First-principles data

r2SCANh predicts that K4Pd2Te3Se (space group #8) (remark: doubtful: it includes the strain energy of another functional's geometry) has a ΔH_mix relative to K2PdSe2 (Cmc21) and K2PdTe2 (Cmc21) of 10.68 meV/atom.